Simulation summary

crystal, symmetry, case, functional, surface energy per unit area [J/m²]
Ca3Zn2S5, Pnma, (100) surface, r2SCAN meta-GGA, 0.34
K₈CaSc₆GeS₁₆, "P2/m, no. 10", (221) surface, r2SCAN meta-GGA, 0.30
indium tin antimonide InSn₃Sb, "R3̄m, no. 166", (011̄5) surface, r²SCAN+rVV10, 0.69
Sr₂MgMn₂P₂O₂, "I4̄m2, no. 119", (116) surface, r2SCAN meta-GGA, 1.03
Mn₂CuAl intermetallic, "P4/mmm, no. 123", (001) surface, r2SCAN meta-GGA, 1.90
sodium cadmium oxide Na₄CdO₃, "P1̄, no. 2", (11̄0) surface, r²SCAN+rVV10, 0.56
Mg₃Sb₂ (magnesium antimonide), "P4₂/nmc, no. 137", (112) surface, r2SCAN meta-GGA, 0.49
titanium molybdenum silicide TiMo₂Si, "P4₂/mmc, no. 131", (210) surface, r2SCAN meta-GGA, 2.69
Hf2Ti3C4, C2/m, (31-2) surface, r2SCAN meta-GGA, 1.88
YCoGe2, Cmcm, "(001) surface, no spin", r2SCAN meta-GGA, 1.22
Ir₂P (diiridium phosphide), "Fm3̄m, no. 225", (100) surface, r2SCAN meta-GGA, 1.99
mercury tin arsenide HgSnAs₂, "I4̄2d, no. 122", (101) surface, r²SCAN+rVV10, 0.52